Within LAK on r2SCAN geometries, an O atom (bonded to 2 In and 1 Zn; to 3 In and 1 Zn without the defect; 3.63 Å from the defect) at an O vacancy with one H 2.2 Å away (charge -1; as H on metal; the missing O was bonded to 2 In and 1 Zn; the metals nearest to the vacant site are In at 1.6 Å, In at 1.8 Å, Zn at 2.3 Å, In at 3.2 Å and In at 3.3 Å) in In-Zn-O in the amorphous phase (In:Zn at. ratio 1:1) (remark: such values missed their lab check; a learned potential made the glass; the structure isn't a minimum in HSE06; it may ionize in a larger cell; metals trap two of the electrons, and in HSE06 such forms are almost never as stable as charge +1; the sign means little, as η is near 1) is found to have a quadrupole coupling C_Q of ¹⁷O of -3.12 MHz. the product complex of the vapor-phase ligand redistribution SiH2I2 + Al(C2H5)3 → SiH2ICH2CH3 + Al(C2H5)2I (singlet) was studied in PBE0-D3(BJ)//ωB97X-D3(BJ) (remark: not checked against measurements), where its enthalpy at 298 K relative to the separated reactants equals -153.2 kJ/mol. the reaction SiH2I2* → SiHI2* + H* on Si-terminated IrSi(011) (axes b < a < c) precovered with 7.6 Si per nm² (1.57 nm² cell) was studied in rev-vdW-DF2 (remark: this method missed its lab check on clean surfaces' barriers), where its activation barrier from the adsorbed reactant equals 0.14 eV, its reverse activation barrier from the separately adsorbed products equals 2.40 eV and its energy of the transition state relative to the gas-phase reactant equals -0.46 eV. Within rev-vdW-DF2//r2SCAN+rVV10, the removal of one surface atom as SiCl(g) on H-terminated 4H-SiC(0001) (one H per top Si) with 1.0 H per nm² replaced by Cl (0.98 nm² cell) (remark: not checked against measurements; an upper bound; on the hexagonally stacked one of this polytype's two terraces) is found to have a removal energy (at the easiest site found, with any ligands taken from the surface) of 9.25 eV. Within r2SCAN meta-GGA, an O atom (bonded to 1 In and 2 Ga; 2.89 Å from the defect) at interstitial H (charge -1; as a hydroxyl; nearest metals In at 2.4 Å, Ga at 2.4 Å, Ga at 2.5 Å, Ga at 2.8 Å and Ga at 3.1 Å) in amorphous In-Ga oxide (In:Ga = 1:1) (remark: not checked against measurements; a learned potential made the glass; it may ionize in a larger cell; metals trap two of the electrons, and in HSE06 such forms are almost never as stable as charge +1; without the cell's charged background, about 0.2 eV higher per unit of positive charge; with the core hole its sign may differ) is found to have an initial-state O 1s binding-energy shift (relative to its element's mean in the defect-free film) of -0.01 eV and an initial-state O 1s binding-energy shift (relative to the same atom without the defect) of -0.02 eV. An O atom (bonded to 2 In, 1 Ga and 1 Zn; 3.53 Å from the defect) at an O vacancy with one H 3.5 Å away (charge -1; as H on metal; the missing O was bonded to 1 In and 3 Zn; the metals nearest to the vacant site are In at 1.6 Å, In at 1.8 Å, Zn at 2.0 Å, Zn at 3.6 Å and In at 3.9 Å) in a-InGaZnO4 model prepared by cooling at 270 K/ps was studied in LAK on r2SCAN geometries (remark: such values missed their lab check; a learned potential made the glass; metals trap two of the electrons, and in HSE06 such forms are almost never as stable as charge +1; includes a lasting rearrangement of the glass), where its quadrupole coupling C_Q of ¹⁷O equals -3.57 MHz. CH3OH(ads) → CH3O(ads) + H(ads) on Ru(0001) at a CO precoverage of 9.8 nm⁻² (1.02 nm² cell) was studied in RPBE//rev-vdW-DF2 (remark: the barrier may be too high, as the path starts above the reactants' lowest state), where its activation barrier from the adsorbed reactant equals 1.12 eV, its reverse activation barrier from the separately adsorbed products equals 1.29 eV and its energy of the transition state less that on the clean surface, both relative to the gas equals 0.48 eV. Within scalar-relativistic MP2, a two-atom system of uncharged La and Re in free space (lowest electronic state found, relative to the separate atoms) (remark: not checked against measurements; lacks spin-orbit coupling, which matters here; less sure, as one determinant describes the pair poorly; far from CCSD(T), as second order isn't enough) is found to have an interaction energy (2.2 Å apart) of -4.347 eV. the aqueous conversion of [MoO(C6H4O2)(C6H5O2)2] (distorted octahedral, singlet, ligand bound by 4 phenolic O and 1 phenolic OH, protonated at coordinated phenolic O and phenolic O) to [MoO(C6H4O2)(C6H5O2)(C6H6O2)(OH)] (octahedral, singlet, ligand bound by 3 phenolic O and 1 phenolic OH, protonated at coordinated phenolic O and phenolic O ×2) (balanced by liquid water; ligand, in any protonation state: catecholate) was studied in PBE0-D3(BJ)/SMD//B3LYP-D4 with no outer waters (remark: not checked against measurements), where its standard Gibbs energy change at 25 °C equals 28.1 kJ/mol. an isolated Zn adatom at the B-type step (triangular microfacet) on Rh(111) was studied in transition-state theory on PBEsol (remark: the same calculation in r2SCAN+rVV10 missed its lab check on barriers; only a scale, as the barrier is under 3 kT), where its rate per path of hopping on the terrace (250 °C) equals 1.6e+11 s⁻¹ and its rate per path of hopping on the terrace (400 °C) equals 2.8e+11 s⁻¹. Within r2SCAN meta-GGA, an In atom (bonded to 4 O; to 5 O without the defect; 2.64 Å from the defect) at an O vacancy (charge +2; the missing O was bonded to 2 In and 2 Zn; nearest metals Zn at 2.2 Å, In at 2.5 Å, Zn at 2.6 Å, In at 2.6 Å and Zn at 3.3 Å) in amorphous In-Zn oxide (In:Zn = 1:2) (remark: not checked against measurements; a learned potential made the glass; without the cell's charged background, about 0.2 eV higher per unit of positive charge; with the core hole its sign may differ) is found to have an initial-state In 1s binding-energy shift (relative to its element's mean in the defect-free film) of 0.13 eV and an initial-state In 1s binding-energy shift (relative to the same atom without the defect) of 0.35 eV. Within ωB97X-D3(BJ), the transition state for the gas-phase protolysis reaction MoI4 + HCl → MoClI3 + HI (triplet path) is found to have a magnitude of the imaginary frequency of 324 cm-1, a total Hirshfeld charge on the first reactant's atoms of -0.09 e and a net spin population on the first reactant's atoms of 1.98.